Calculated properties

With r²SCAN, we obtain for C on O's site next to interstitial Cu in α-Al2O3 in R-3c (in its lowest form at each charge) (remark: the spin is unsure; the supercell may bias an open shell's anisotropy; not checked against measurements) a lowest principal value of the elastic dipole tensor for q = +1, EF = E_VBM (positive = expansive) of 14.3 eV, a middle of the three eigenvalues of the elastic dipole P, charge state q = +1, Fermi level pinned at the VBM, P > 0 for expansion of 16.1 eV and a highest principal component of the elastic dipole tensor, P_max (charge state +1, Fermi level at the valence band maximum, positive for expansion of the host) of 40.5 eV.
Calculations on Rh on Sn's site in rutile SnO2 in P42/mnm (in its lowest form at each charge) with HSE (remark: the supercell may bias an open shell's anisotropy; not checked against measurements) yield a lowest principal value of the elastic dipole tensor for q = +1, EF = E_VBM (positive = expansive) of -9.7 eV, a middle of the three eigenvalues of the elastic dipole P, charge state q = +1, Fermi level pinned at the VBM, P > 0 for expansion of -7.3 eV and a highest principal component of the elastic dipole tensor, P_max (charge state +1, Fermi level at the valence band maximum, positive for expansion of the host) of -5.7 eV.
Calculations on the complex formed by aluminum at a substitutional site and sulfur at a substitutional site (AlC–SC) in C (carbon) in Fd-3m, no. 227 (lowest-energy configuration for each charge state) with r²SCAN yield a lowest principal value of the elastic dipole tensor for q = +1, EF = E_VBM (positive = expansive) of 33.5 eV, a middle of the three eigenvalues of the elastic dipole P, charge state q = +1, Fermi level pinned at the VBM, P > 0 for expansion of 54.8 eV and a highest principal component of the elastic dipole tensor, P_max (charge state +1, Fermi level at the valence band maximum, positive for expansion of the host) of 54.8 eV.
Calculations on the complex formed by gold at a substitutional site and a fluorine interstitial (Au_Si–F_i) in c-silicon (lowest-energy configuration for each charge state) with DD-r2SCAN (remark: the spin is unsure) yield a lowest eigenvalue of the elastic dipole tensor in charge state 0 (positive for lattice expansion) of 5.0 eV, a median of the three elastic dipole tensor eigenvalues for the defect with charge 0 (positive when the crystal tends to expand) of 5.7 eV and a maximum eigenvalue of the elastic dipole tensor Pij for q = 0 (positive = expansive) of 19.3 eV.
With GGA-PBEsol, we obtain for a bromine interstitial (Br_i) in zincblende gallium arsenide in F-43m, no. 216 (in the energetically most favorable arrangement on its migration route) (remark: the same calculation in r2SCAN missed its lab check) a lowest principal value of the elastic dipole tensor for q = +1, EF = E_VBM (positive = expansive) of 7.3 eV, a middle of the three eigenvalues of the elastic dipole P, charge state q = +1, Fermi level pinned at the VBM, P > 0 for expansion of 7.7 eV and a highest principal component of the elastic dipole tensor, P_max (charge state +1, Fermi level at the valence band maximum, positive for expansion of the host) of 23.6 eV.
With r²SCAN, we obtain for the complex formed by carbon on the phosphorus site and sulfur on the phosphorus site (CP–SP) in cubic indium phosphide in F-43m, no. 216 (lowest-energy configuration for each charge state) a lowest eigenvalue of the elastic dipole tensor in charge state 0 (positive for lattice expansion) of -9.1 eV, a median of the three elastic dipole tensor eigenvalues for the defect with charge 0 (positive when the crystal tends to expand) of -9.0 eV and a maximum eigenvalue of the elastic dipole tensor Pij for q = 0 (positive = expansive) of -8.2 eV.
Calculations on the complex formed by carbon on the oxygen site and yttrium on the hafnium site (CO–YHf) in ferroelectric orthorhombic hafnium oxide (lowest-energy configuration for each charge state) with HSE (remark: not checked against measurements) yield a lowest principal value of the elastic dipole tensor for q = +1, EF = E_VBM (positive = expansive) of 8.1 eV, a middle of the three eigenvalues of the elastic dipole P, charge state q = +1, Fermi level pinned at the VBM, P > 0 for expansion of 15.2 eV and a highest principal component of the elastic dipole tensor, P_max (charge state +1, Fermi level at the valence band maximum, positive for expansion of the host) of 23.2 eV.
With HSE, we obtain for the complex formed by niobium on the zirconium site and silicon on the zirconium site (NbZr–SiZr) in monoclinic zirconia (lowest-energy configuration for each charge state) (remark: the supercell may bias an open shell's anisotropy; not checked against measurements) a lowest eigenvalue of the elastic dipole tensor in charge state 0 (positive for lattice expansion) of -22.1 eV, a median of the three elastic dipole tensor eigenvalues for the defect with charge 0 (positive when the crystal tends to expand) of 2.0 eV and a maximum eigenvalue of the elastic dipole tensor Pij for q = 0 (positive = expansive) of 4.1 eV.
With HSE, we obtain for the complex formed by silver on the zinc site and sodium on the zinc site (AgZn–NaZn) in wurtzite zinc oxide in P6_3mc, no. 186 (lowest-energy configuration for each charge state) (remark: not checked against measurements) a lowest principal value of the elastic dipole tensor for q = -1, EF = E_VBM (positive = expansive) of 7.8 eV, a middle of the three eigenvalues of the elastic dipole P, charge state q = -1, Fermi level pinned at the VBM, P > 0 for expansion of 10.4 eV and a highest principal component of the elastic dipole tensor, P_max (charge state -1, Fermi level at the valence band maximum, positive for expansion of the host) of 12.1 eV.
With r²SCAN, we obtain for the complex formed by magnesium on the indium site and zinc on the indium site (MgIn–ZnIn) in bixbyite indium oxide (lowest-energy configuration for each charge state) (remark: the pair may not be bound; not checked against measurements) a lowest principal value of the elastic dipole tensor for q = -2, EF = E_VBM (positive = expansive) of -8.0 eV, a middle of the three eigenvalues of the elastic dipole P, charge state q = -2, Fermi level pinned at the VBM, P > 0 for expansion of -7.1 eV and a highest principal component of the elastic dipole tensor, P_max (charge state -2, Fermi level at the valence band maximum, positive for expansion of the host) of -7.0 eV.
Calculations on interstitial Pd in alpha-quartz GeO2 in P3121 (in the lowest form on its migration path) with GGA-PBEsol (remark: a rival form or path lies close; not checked against measurements) yield a lowest eigenvalue of the elastic dipole tensor in charge state 0 (positive for lattice expansion) of 1.9 eV, a median of the three elastic dipole tensor eigenvalues for the defect with charge 0 (positive when the crystal tends to expand) of 4.2 eV and a maximum eigenvalue of the elastic dipole tensor Pij for q = 0 (positive = expansive) of 7.0 eV.
With HSE, we obtain for the complex formed by lanthanum on the calcium site and lanthanum on the calcium site (LaCa–LaCa) in fluorite calcium fluoride (lowest-energy configuration for each charge state) (remark: the supercell may bias an open shell's anisotropy; not checked against measurements) a lowest principal value of the elastic dipole tensor for q = +1, EF = E_VBM (positive = expansive) of 9.2 eV, a middle of the three eigenvalues of the elastic dipole P, charge state q = +1, Fermi level pinned at the VBM, P > 0 for expansion of 11.0 eV and a highest principal component of the elastic dipole tensor, P_max (charge state +1, Fermi level at the valence band maximum, positive for expansion of the host) of 12.7 eV.